[r²SCAN with HSE06 band edges] Mo2O4(P2O7) in Pnma, Cl_O center, site 4c at 0.05 0.25 0.08, in the growth that favours it most: midgap formation energy = 0.61 eV
[r²SCAN with HSE06 band edges] rutile MgF2 in P4_2/mnm, Al_Mg center, in the growth that favours it most (remark: further charges may be stable): midgap formation energy = -1.42 eV
[r²SCAN with HSE06 band edges] SrAgSF in P4/nmm, V_F center, in the growth that favours it most (remark: The perfect crystal gains by a distortion that a defect or a carrier set off in another calculation, so it is probably unstable at 0 K, and these numbers are for the undistorted form): midgap formation energy = 1.16 eV
[r²SCAN+rVV10 with HSE06 band edges] Mg4SnSe6 in Cc, Sb on Sn's site, in the growth that favours it most (remark: further charges may be stable): midgap formation energy = 0.49 eV
[r²SCAN+rVV10 with HSE06 band edges] Ag2CdSnSe2S2 in Fmm2, N_S center, in the growth that favours it most: midgap formation energy = 3.63 eV
[r²SCAN with HSE06 band edges] lanthanum zinc palladium oxide (La2ZnPdO6) in P2_1/c, V_O center, site 4e at 0.34 0.21 0.05, in equilibrium with the phases into which the crystal would decompose (remark: further charges may be stable): midgap formation energy = 1.43 eV
[r²SCAN+rVV10 with HSE06 band edges] Bi6TeO12 in R-3, O_i center, in the growth that favours it most (remark: further charges may be stable): midgap formation energy = 0.36 eV
[r²SCAN with HSE06 band edges] mercury zinc sulfide (HgZn2S3) in Fdd2, H_i center, in the growth that favours it most (remark: further charges may be stable): midgap formation energy = 1.17 eV
[r²SCAN with HSE06 band edges] Mg6GeO8 in Fm-3m, Li_Mg center, in the growth that favours it most (remark: further charges may be stable): midgap formation energy = 0.16 eV
[r²SCAN with HSE06 band edges] Cu2Ga2TeS3 in C2, F_S center, site 4c at 0.25 0.28 0.75, in the growth that favours it most: midgap formation energy = 1.38 eV
[r²SCAN+rVV10 with HSE06 band edges] C12H12Br2CdN2O2 in P-1, F_O center, in equilibrium with the phases into which the crystal would decompose: midgap formation energy = 2.44 eV
[r²SCAN with HSE06 band edges] Sc2SeS2 in Immm, N_S center, in the growth that favours it most: midgap formation energy = 1.17 eV
[r²SCAN with HSE06 band edges] silver mercury gallium sulfide (AgHg2GaS4) in I-42m, Sr_Ag center, in the growth that favours it most: midgap formation energy = 0.55 eV
[r²SCAN+rVV10 with HSE06 band edges] zinc tin selenide (Zn2SnSe4) in I-4, V_Zn center, site 2a at 0 0 0, in the growth that favours it most (remark: further charges may be stable): midgap formation energy = 1.40 eV
[r²SCAN+rVV10 with HSE06 band edges] Sn2TeSe6 in C2/m, Sn_i center, in the growth that favours it most: midgap formation energy = 0.88 eV
[r²SCAN with HSE06 band edges] LaCuOS in P4/nmm, O_S center, in the growth that favours it most: midgap formation energy = 1.69 eV